Compound & System & Theory & Cl-H bond length of the adsorbed species [Å] \\
\hline
adsorbed HCl on NiAl(110) (mixed Al/Ni termination, H precoverage 12.8 nm⁻²) & surface cell area 0.94 nm² & rev-vdW-DF2 & 1.31 \\